crystal  symmetry  system  functional  remark  result
W(CO)4⁻ + N2 channel of dissociative attachment to W(CO)4(N2) in the gas phase  -  -  B2GP-PLYP-D3(BJ)//ωB97X-D3(BJ)  not checked against measurements  thermochemical threshold energy at 0 K -0.88 eV
gas-phase fragmentation of the Ni(O2CH)2⁻ anion to Ni(O2CH)⁻ and neutral O2CH  -  -  ωB97M-V//ωB97X-D3(BJ)  not checked against measurements; a ground state's spin is unsure  dissociation energy at 0 K 5.33 eV
Si2Cl6* → SiCl2SiCl3* + Cl* on the Si-terminated Mo3Si(110) surface  -  -  RPBE//rev-vdW-DF2  DFT didn't follow the whole path; the reactant is unbound in this method, so this means little  activation barrier from the adsorbed reactant 0.13 eV
non-crystalline InGaZnO4  -  In atom (neighbours O at 2.04, 2.08, 2.14, 2.15 and 2.31 Å; nearest metal Ga at 2.97 Å; 2.53 Å from the defect) at an O vacancy holding two H (charge +1; as two H on metals; the missing O was bonded to 2 In, 1 Ga and 1 Zn; nearest metals Ga at 2.1 Å, In at 2.2 Å, Zn at 2.3 Å, In at 2.5 Å and Zn at 3.2 Å)  HSE06 on r2SCAN geometries  a learned potential made the glass; the structure isn't a minimum in HSE06; this form is never the stable one in HSE06  net s spin on the atom (in its PAW sphere) -0.002 electrons; net p spin on the atom (in its PAW sphere) -0.002 electrons; net d spin on the atom (in its PAW sphere) 0.000 electrons
aqueous ligand substitution [MoO3(OH)]⁻ + H2O2 → [MoO2(O2)(OH)]⁻ + H2O  -  ligand, in any protonation state: peroxide  ωB97M-V/SMD//B3LYP-D4 with no outer waters  not checked against measurements, and ωB97M-V/SMD's mean absolute error on binding constants is 8.1 log units  log10 of the equilibrium constant at 25 °C 3.9; standard Gibbs energy of reaction at 25 °C -22.4 kJ/mol
dried amorphous SiO2 with strained, exposed Si sites and 1.4 free OH/nm²  -  band of the bend of OH bonded to Si (mixed with the Si-O stretch of OH bonded to Si; motion of the slab's own bonds; the higher in wavenumber of 2 such; one mode per cell), 1.5 nm² supercell  r2SCAN+rVV10  one small patch, and a learned potential made the glass  share of the named motion in the band 64 %
β-trisilicon tetranitride  -  Zr substituting for Si, charge 0, atom: N with 3 Si at 1.76 to 1.77 Å and 1 Zr at 2.83 Å, 2.8 Å from the defect  r2SCAN ΔSCF  such values missed their lab check  core-level N 1s binding-energy shift (relative to the same site in the perfect crystal) 0.41 eV; core-level N 1s binding-energy shift (relative to the mean over N's sites in the perfect crystal) 0.51 eV; initial-state part of the N 1s shift (relative to the same site in the perfect crystal) 0.55 eV; final-state (screening) part of the N 1s shift (relative to the same site in the perfect crystal) -0.14 eV
shorted metal-ferroelectric-metal structure of Pca2_1 Hf0.5Zr0.5O2(001) with Ti-terminated TiC(111) as top and bottom electrodes  -  8 cation planes thick, ordered alloy, rock-salt TiC strained to fit the film, abrupt single-domain model, polarization counted from cubic fluorite, at the interface that the polarization points away from  r2SCAN+rVV10  not checked against measurements; the film became distorted at an interface  distance from the film's outermost cations to the electrode's first plane 2.81 Å; buckling of the electrode's first plane 0.17 Å; Bader charge of the nearer half of the electrode 6.10 e/nm²; mean Bader charge of the film's outermost O -1.40 e; greatest height of the film's O beyond its outermost cations 1.62 Å
non-crystalline Ga2O3  -  O atom (bonded to 3 Ga; 3.27 Å from the defect) at interstitial H (charge -1; as a hydroxyl; nearest metals Ga at 2.3 Å, Ga at 2.5 Å, Ga at 2.6 Å, Ga at 2.9 Å and Ga at 3.2 Å)  r2SCAN meta-GGA  not checked against measurements; a learned potential made the glass; metals trap two of the electrons, and in HSE06 such forms are almost never as stable as charge +1; includes a lasting rearrangement of the glass; without the cell's charged background, about 0.2 eV higher per unit of positive charge; with the core hole its sign may differ  initial-state O 1s binding-energy shift (relative to its element's mean in the defect-free film) -0.58 eV; initial-state O 1s binding-energy shift (relative to the same atom without the defect) -0.61 eV
hexagonal gallium mononitride  -  Mg substituting for Ga, charge 0, spin 1/2, about C1 symmetry, nucleus: N with 3 Ga at 1.90 to 1.91 Å and 1 Mg at 2.05 Å, with the most spin, mean of 2 alike  HSE06 hybrid DFT  may not be the lowest state of this charge; the cell is far too small for this state  principal ¹⁴N hyperfine value (smallest in size) -1.19 MHz; principal ¹⁴N hyperfine value (middle in size) -1.20 MHz; principal ¹⁴N hyperfine value (largest in size) 6.80 MHz; core-polarization part of the isotropic ¹⁴N hyperfine coupling -2.71 MHz
Ge-doped m-ZrO2 (P21/c), 9.38 cat% Ge  -  zero external stress, random alloy modelled by one Zr29Ge3O64 SQS  HSE06 hybrid DFT  not checked against measurements  mean optical permittivity 4.46
Zn + Ta system (two neutral atoms in free space)  -  lowest-energy electronic solution found, classical scattering integral over the repulsive part of the pair potential, energy as ECM  scalar-relativistic LDA  not checked against measurements  momentum-transfer cross section (at 100 eV) 4.29 Å²; momentum-transfer cross section (at 300 eV) 2.76 Å²; momentum-transfer cross section (at 1000 eV) 1.60 Å²; momentum-transfer cross section (at 3000 eV) 0.901 Å²
gas-phase reaction TaCl4(OiPr) → TaCl4(OH) + propene  -  -  transition-state theory on r2SCAN-D4//PBE0-D3(BJ)  not checked against measurements  log10 of the high-pressure rate constant in s⁻¹ (200 °C) -3.0; log10 of the high-pressure rate constant in s⁻¹ (300 °C) 0.0; log10 of the high-pressure rate constant in s⁻¹ (400 °C) 2.1
(-111) surface of monoclinic HfO2, bare at first, then loaded with 1.5 HF per nm²  -  surface unit cell of 1.31 nm²  r2SCAN+rVV10  -  number of broken back bonds in the cell 0.0
carbon  Fd-3m  Cu in an interstitial position, net charge +1 per defect, number density 1 x 10^20/cm^3, scattering by free charge carriers excluded  PBEsol (partly with r2SCAN force constants) + T-matrix and Boltzmann transport  the same calculation in r2SCAN missed its lab check on dopants that give free carriers; may not be converged in the phonon mesh; from a small supercell, whose images affect the defect strongly; rough, as a distortion around the defect is nearly unstable  lattice thermal conductivity at 300 K (with only the defect's force-constant change, as if it had no mass) 263 W/(m K)
bare TiN(100) versus amorphous Al2O3 with 7.2 OH per nm²  -  initial uptake of bis(tert-butylimido)bis(dimethylamido)molybdenum after the inhibitor pyridine (100 Pa; a full layer wherever it stays), precursor at 10 Pa  transition-state theory on optB88-vdW//r2SCAN+rVV10 (no better than guessing on published processes)  r2SCAN+rVV10 missed its lab check on sticking probabilities; first steps on ideal surfaces, not a film's selectivity; one patch of a glass that a learned potential made; the slab has a lower form; this approach missed its lab check on selectivity; uptake on TiN(100) may be too low  log10 of the uptake rate on TiN(100) over that on Al2O3 (150 °C) -50.0; log10 of the uptake rate on TiN(100) over that on Al2O3 (250 °C) -42.6; log10 of the uptake rate on TiN(100) over that on Al2O3 (350 °C) -37.3
CH2 on Ru/Si-terminated RuSi(110) (CsCl prototype)  -  -  r2SCAN+rVV10//rev-vdW-DF2  the same calculation in rev-vdW-DF2 missed its lab check  formation energy (against CH4(g) and H2(g)) 1.29 eV
Si3H8 dissociation into SiH3SiH2SiH2 and H on CoSi2(111)  -  -  non-spin-polarized r2SCAN+rVV10//rev-vdW-DF2 in VASP  the same calculation in rev-vdW-DF2 missed its lab check; these minima needn't be the lowest  forward barrier from the local minimum just before the transition state 0.225 eV; reverse barrier from the local minimum just after the transition state 0.789 eV
Cu + Zr system (two neutral atoms in free space)  -  lowest electronic state found, relative to the separated-atom limit  scalar-relativistic LDA  not checked against measurements  interaction energy (2 Å apart) -1.967 eV; interaction energy (2.2 Å apart) -2.741 eV
ferroelectric orthorhombic (Pca2_1) Hf0.5Zr0.5O2(001) sandwiched between NbN(110) electrodes under short-circuit conditions  -  8 cation planes thick, ordered alloy, rock-salt NbN strained to fit the film, abrupt single-domain model, polarization counted from cubic fluorite, at the interface that the polarization points away from  r2SCAN+rVV10  not checked against measurements; the film reconstructed here  areal density of contacts from the film's Hf to the electrode's Nb 11.4 per nm²; shortest length of contacts from the film's Hf to the electrode's Nb 2.91 Å; mean length of contacts from the film's Hf to the electrode's Nb 3.42 Å
Si(OEt)4 adsorbed on bare Ir(111)  -  0.98 intact molecules per nm²  vdW-DF2  the same calculation in r2SCAN+rVV10 missed its lab check  adsorption energy (negative if bound) -0.95 eV
wurtzite AlN  P63mc  C on Al's site, charge -1, C relaxed off the site  r2SCAN meta-GGA  -  displacement of C from the lattice site 0.98 Å
gas-phase reaction Ru(PhEt)(chd) → Ru(chd) + PhEt  -  PhEt: ethylbenzene, chd: 1,3-cyclohexadiene  r2SCAN-D4//PBE0-D3(BJ)  not checked against measurements  bond dissociation enthalpy at 298 K 313.9 kJ/mol
Ca-doped polar orthorhombic ZrO2 (Pca2₁) with Ca on 3.12% of cation sites and charge-compensating vacancies on 1.56% of O sites  -  (001) thin film under +2% biaxial strain, one quasirandom Zr31CaO63 supercell  r2SCAN+rVV10  -  volume per cation site 35.03 Å³; mean polar displacement of the anions from their fluorite sites 0.252 Å; mean in-plane stress (positive if tensile) 7.7 GPa